Simulation summary

Li8Fe3Pd9 (R-3m) by r2SCAN (remark: the magnetic order is undecided) → largest local moment 3.12 Bohr magnetons, spontaneous magnetization 0.39 T, absolute value of the spin polarization at EF 29 %, min(E_non-FM) − EFM 0.0 meV per magnetic atom
Na2Mn2SbAs (P4mm) by r2SCAN → largest local moment 4.03 Bohr magnetons, spontaneous magnetization 0.00 T, min(E_non-FM) − EFM -382 meV per magnetic atom